DFT results

1. hexagonal Y$_{3}$RuGa$_{3}$Sn$_{2}$ (space group P$\bar{6}$2m): r²SCAN cell volume per atom 22 Å³/atom
2. monoclinic NaTl$_{3}$Cu$_{4}$Te$_{2}$O$_{12}$ (space group C2/m): r2SCAN+U cell volume per atom 14 Å³/atom
3. tetragonal Sr$_{2}$AuIn$_{8}$ (space group P4/mmm): r²SCAN cell volume per atom 27 Å³/atom
4. monoclinic C$_{14}$H$_{12}$O$_{6}$S$_{3}$ (space group C2/c): r2SCAN+rVV10 cell volume per atom 10 Å³/atom
5. tetragonal BaCu$_{5}$ZnP$_{2}$ (space group P4/mmm): r²SCAN cell volume per atom 16 Å³/atom
6. orthorhombic Tl$_{2}$PtI$_{5}$ (space group Fmmm): r2SCAN+rVV10 cell volume per atom 39 Å³/atom
7. orthorhombic Y$_{3}$Au$_{4}$Al$_{2}$ (space group Amm2): r²SCAN cell volume per atom 21 Å³/atom
8. orthorhombic LaScPt$_{2}$ (space group Amm2): r²SCAN cell volume per atom 22 Å³/atom
9. Ce4CNH2 (space group P2/m): r²SCAN cell volume per atom 17 Å³/atom
10. rhombohedral CoCu (space group R$\bar{3}$m): r²SCAN cell volume per atom 11 Å³/atom
11. cubic Fe$_{6}$NiGaN$_{2}$ (space group Fm$\bar{3}$m): r²SCAN cell volume per atom 11 Å³/atom
12. monoclinic Mg$_{3}$Pd$_{2}$Ag$_{2}$ (space group C2/m): r²SCAN cell volume per atom 17 Å³/atom
13. monoclinic Eu$_{2}$Cl$_{5}$ (space group C2/c): r2SCAN+rVV10 cell volume per atom 25 Å³/atom
14. Y2Ti2O5Te2 (space group I4/mmm): r2SCAN+rVV10 cell volume per atom 18 Å³/atom
15. monoclinic La$_{3}$ZnSn (space group C2/m): r²SCAN cell volume per atom 31 Å³/atom
16. rhombohedral Na$_{4}$Ce$_{3}$MnSe$_{8}$ (space group R$\bar{3}$m): r2SCAN+rVV10 cell volume per atom 26 Å³/atom